{"compound": "Al2Ga2SbAs3", "space_group": "P3m1", "system": "2 + 2 superlattice", "method": "GFN1-xTB (tight binding)", "largest normal-mode wavenumber at the simulation cell's Brillouin-zone center [cm⁻¹]": 336.3}